DFT results

compound & space group & system & functional & result \\
\hline
H₆Na₂Pd & P3̄m1 & - & HSE06 & theoretical energy band gap 3.39 eV \\
needle-like strontium hafnium selenide & Pnma & - & r2SCAN+D3 & formation energy per atom -1.89 eV/atom \\
GeRu₂Ti & Fm3̄m & temperature: 900 & a constant relaxation time in r2SCAN with spin-orbit coupling & thermopower of the undoped material at 900 K 73 uV/K \\
Ti2OCl2 & P-3m1 & - & the learned potential PET-MAD, at its own relaxed structure and not DFT's & volume V from ML-potential-only geometry optimization 15.86 Å³ per atom; energy of formation from structural optimisation using only a machine-learning force field -2.099 eV/atom; ML-predicted energy above hull at the ML-relaxed geometry 102 meV per atom \\